First-principles data

| Formula | Case | Theory | Lowest Wiberg bond order from Ti to the ligand's carboxyl O | Highest Wiberg bond order from Ti to the ligand's carboxyl O | Wiberg bond order from Ti to oxo | Lowest Wiberg bond order from Ti to hydroxide | Highest Wiberg bond order from Ti to hydroxide |
|---|---|---|---|---|---|---|---|
| [TiO(C2H3O2)2(OH)2]2- (solvent: water) | distorted octahedral, singlet, ligand bound by 3 carboxyl O; ligand, in any protonation state: acetate | ωB97M-V/SMD//B3LYP-D4 with no outer waters | 0.19 | 0.28 | 1.76 | 0.74 | 0.81 |